Sr4CdAg3In4 (space group Pm) by r2SCAN -> density of states N(E) averaged over approximately EF ± 0.4 eV 0.468 states/eV per atom, maximum phonon frequency at Γ (simulation cell) 147.9 cm⁻¹, enthalpy of mixing ΔH_mix from the Imm2 end members SrAgIn and SrCdIn -4.363 meV per atom
tetragonal NiRhSi4 (space group P4/mmm) by HSE06 (remark: doubtful) -> density of states N(E) averaged over approximately EF ± 0.4 eV 0.183 states/eV per atom